Simulation summary

With harmonic transition-state theory on rev-vdW-DF2, we obtain for the reaction Al(CH3)2ClF* → Al(CH3)ClF* + CH3* on Al/Ru-terminated RuAl(110) (remark: this method missed its lab check on barriers; an adsorbate has partly split; the barrier may be too low, as DFT didn't follow the whole path) a log10 k_fwd (s⁻¹) at 200 °C of 10.6, a log10 k_fwd (s⁻¹) at 300 °C of 11.1 and a log10 k_fwd (s⁻¹) at 400 °C of 11.4.
With harmonic transition-state theory on rev-vdW-DF2, we obtain for the reaction MoCp2* + O* → Mo(Cp)* + cyclo[CH(O)CHCHCHCH]* on Mo(321) (remark: this method missed its lab check on barriers; an adsorbate's ring lies on the surface, and has nearly left its metal; the barrier may be far too high, as the path may not begin at the reactant's lowest pose; only an estimate, as no saddle converged) a log10 of the forward rate coefficient in s⁻¹ per surface site at 200 °C, for unit coverages of the reactants of -16.3, a log10 of the forward rate coefficient in s⁻¹ per surface site at 300 °C, for unit coverages of the reactants of -11.0 and a log10 of the forward rate coefficient in s⁻¹ per surface site at 400 °C, for unit coverages of the reactants of -7.3.
With harmonic transition-state theory on RPBE//rev-vdW-DF2, we obtain for the reaction Hdmap* → dmap* + H* on Al-terminated Ni2Al3(10-11) (Hdmap: 1-dimethylamino-2-propanol, dmap: 1-dimethylamino-2-propoxide) a log10 k_fwd (s⁻¹) at 200 °C of 11.6, a log10 k_fwd (s⁻¹) at 300 °C of 11.8, a log10 k_fwd (s⁻¹) at 400 °C of 12.0, a log10 of the backward rate constant in site⁻¹ s⁻¹ at 300 °C and unit coverages of -3.2 and a log10 of the reactive sticking coefficient at 300 °C of -6.0.
Calculations on RhCl(PF3)2* dissociation to Rh(PF3)2* + Cl* on Cl/Rh(211) with an initial coverage of 5.6 Cl atoms/nm² (A = 1.78 nm²) with harmonic transition-state theory on optB88-vdW//rev-vdW-DF2 (remark: the same calculation in rev-vdW-DF2 missed its lab check on clean surfaces' barriers; a bond is so stretched that an adsorbate may be little more than its pieces; an adsorbed state may be short-lived; it may split as it lands; the saddle has no imaginary mode on a rigid slab; may be too fast, as any rise to the separated fragments isn't counted) yield a log10 k_fwd (s⁻¹) at 200 °C of 10.1, a log10 k_fwd (s⁻¹) at 300 °C of 10.5 and a log10 k_fwd (s⁻¹) at 400 °C of 10.8.